lithium zinc phosphate (LiZnPO₄) (space group #62) by r2SCAN meta-GGA => density ρ 3.95 g/cm³, energy relative to competing phases 23 meV atom⁻¹, E_coh per atom 4.85 eV/atom
PZO (PbZrO₃) (space group #38) by r2SCAN meta-GGA => density ρ 7.84 g/cm³, energy relative to competing phases 41 meV atom⁻¹, E_coh per atom 6.11 eV/atom; vs lab value: PbZrO3 (Pbam): density = 8.3 g/cm³
LiSr₂Sn₃ (space group #191) by r²SCAN+rVV10 => density ρ 4.94 g/cm³, E_coh per atom 3.30 eV/atom, DOS(EF) 0.288 per eV per atom
MoReB₂ (space group #109) by r2SCAN meta-GGA => density ρ 12.45 g/cm³, energy relative to competing phases 143 meV atom⁻¹, E_coh per atom 6.69 eV/atom, DOS(EF) 0.58 per eV per atom
TiMo₂C (space group #139) by GGA-PBE => density ρ 7.67 g/cm³, energy relative to competing phases 60 meV atom⁻¹, E_coh per atom 6.80 eV/atom, DOS(EF) 0.32 per eV per atom
barium pentafluoroaluminate (BaAlF₅) (space group #19) by r2SCAN meta-GGA => density ρ 4.59 g/cm³, energy relative to competing phases -6 meV atom⁻¹, E_coh per atom 5.50 eV/atom; vs lab value: density = 4.53 g/cm³ (α, orthorhombic, powder)
zinc cyanamide (ZnCN₂) (space group #160) by r2SCAN meta-GGA => density ρ 3.57 g/cm³, energy relative to competing phases 62 meV atom⁻¹, E_coh per atom 4.75 eV/atom
K₂CdZnSb₂ (space group #51) by r²SCAN+rVV10 => density ρ 4.31 g/cm³, energy relative to competing phases 22 meV atom⁻¹, E_coh per atom 2.23 eV/atom
Li₅Al₆F₄ (space group #164) by r²SCAN+rVV10 => density ρ 2.58 g/cm³, energy relative to competing phases 46 meV atom⁻¹, E_coh per atom 3.96 eV/atom, DOS(EF) 0.17 per eV per atom
TiGeSb (space group #129) by r2SCAN meta-GGA => density ρ 7.13 g/cm³, energy relative to competing phases -3 meV atom⁻¹, E_coh per atom 4.15 eV/atom, DOS(EF) 0.41 per eV per atom
La7RePt2 (space group Cmc21) by GGA-PBEsol => density ρ 9.00 g/cm³, DOS(EF) 1.15 per eV per atom
Pr₂MgCu₆ (space group #12) by r2SCAN meta-GGA => density ρ 7.42 g/cm³, energy relative to competing phases 74 meV atom⁻¹, DOS(EF) 0.43 per eV per atom
Cs₂Zn₂AsP (space group #187) by r²SCAN+rVV10 => density ρ 4.81 g/cm³, energy relative to competing phases 9 meV atom⁻¹, E_coh per atom 2.48 eV/atom
Na₂PbSnF₆ (space group #146) by r2SCAN meta-GGA => density ρ 5.09 g/cm³, energy relative to competing phases 36 meV atom⁻¹, E_coh per atom 4.01 eV/atom
K₂Ge(IO₃)₆ (space group #143) by r2SCAN meta-GGA => density ρ 4.23 g/cm³, energy relative to competing phases 52 meV atom⁻¹, E_coh per atom 3.05 eV/atom
GeBrCl (space group #7) by optB86b-vdW => density ρ 3.70 g/cm³
InTe₂ (space group #164) by r2SCAN meta-GGA => density ρ 6.68 g/cm³, energy relative to competing phases 152 meV atom⁻¹, E_coh per atom 2.54 eV/atom, DOS(EF) 0.56 per eV per atom
SrGaAl (space group #62) by r2SCAN meta-GGA => density ρ 4.26 g/cm³, energy relative to competing phases 17 meV atom⁻¹, E_coh per atom 3.18 eV/atom, DOS(EF) 0.13 per eV per atom
HfTiCu (space group P4/nmm) by r²SCAN+rVV10 => density ρ 9.64 g/cm³, energy relative to competing phases 11 meV atom⁻¹, E_coh per atom 5.37 eV/atom, DOS(EF) 0.48 per eV per atom
TlBF4 (space group I41/amd) by r2SCAN meta-GGA => density ρ 4.75 g/cm³, energy relative to competing phases 39 meV atom⁻¹, E_coh per atom 4.76 eV/atom
Li₂Al₃O₄N (space group #166) by r2SCAN meta-GGA => density ρ 3.56 g/cm³, energy relative to competing phases 38 meV atom⁻¹, E_coh per atom 5.67 eV/atom
Ag₂Cd (space group #63) by r2SCAN meta-GGA => density ρ 10.01 g/cm³, energy relative to competing phases 1 meV atom⁻¹, E_coh per atom 2.33 eV/atom, DOS(EF) 0.27 per eV per atom
Rb2PbO3 (space group Cmc21) by r²SCAN+rVV10 => density ρ 5.91 g/cm³, energy relative to competing phases -42 meV atom⁻¹, E_coh per atom 3.62 eV/atom; vs lab value: Rb2PbO3 (Pnma): density = 5.69 g/cm³ (directly measured, not X-ray density)
ZnTi₃N₂ (space group #164) by r2SCAN meta-GGA => density ρ 5.57 g/cm³, energy relative to competing phases 45 meV atom⁻¹, E_coh per atom 5.59 eV/atom, DOS(EF) 0.42 per eV per atom